Formula & System & Theory & Remark & Result \\
\hline
bare Cu(111) & C atom (bonded to H, N and 2 C; one of 2 alike) of intact adsorbed (di-sec-butylamino)silane, coverage 1.14 per nm² & r2SCAN ΔSCF on r2SCAN+rVV10 geometries & not checked against measurements & initial-state part of the C 1s shift (relative to C bonded to H, N and 2 C in gaseous SiH3(NsBu2), after adding the adsorbate-free surface's work function) 1.18 eV \\
an As vacancy near the interface of Al2O3 on As-terminated GaAs(001) & 9.4 Å into the GaAs from interface 1, the upper As-terminated (001) face of GaAs against Al2O3, at a site bonded to 4 Ga & HSE06 & one site in one model; the defect moves or rebonds away from this site & net spin polarization N↑ − N↓ in charge state -3 0.00 μB; shortest Ga–Ga internuclear distance across the vacancy with defect charge q = -3 2.41 Å \\